DFT results

According to rev-vdW-DF2, Mo substituting for Se in free-standing monolayer 2H-WSe2 (remark: not checked against measurements) has a formation energy when neutral (from bcc Mo and solid Se) of 5.20 eV.

According to HSE06 hybrid DFT, an adatom of Co on free-standing monolayer 2H-MoTe2 (remark: the same atoms are lower as another defect; a hybrid suits the metal reservoir poorly; not checked against measurements) has an E_form of the neutral defect relative to bulk hcp Co of 2.19 eV.

According to rev-vdW-DF2, interstitial Cr inside the layer in free-standing monolayer 2H-MoS2 (remark: the same atoms are lower as another defect; its spin or shape changed in this method; not checked against measurements) has an E^f[D^0] with bcc Cr as the Cr reservoir of 3.73 eV.

At the HSE06 hybrid DFT level, O on Se's site in free-standing monolayer 2H-MoSe2 (remark: not checked against measurements) shows a ΔH_f(q = 0) vs O2 gas and solid Se of -1.15 eV.

According to r²SCAN+rVV10, Sn on W's site beside a vacancy of S in free-standing monolayer 2H-WS2 (remark: a lower bound, as the guest's own compounds aren't counted; not checked against measurements) has a zero-charge defect formation energy, tungsten-rich growth conditions, α phase of tin as reference of 5.89 eV and a zero-charge defect formation energy, sulfur-rich growth conditions, α phase of tin as reference of 4.61 eV.

At the HSE06 hybrid DFT level, silicon on the boron site in freestanding monolayer h-BN (remark: depends on the cell's size; a lower bound, as the guest's own compounds aren't counted; not checked against measurements) shows a formation energy at q = 0 under boron-rich conditions with diamond-cubic silicon as the Si source of 3.10 eV and a formation energy at q = 0 under nitrogen-rich conditions with diamond-cubic silicon as the Si source of 0.43 eV.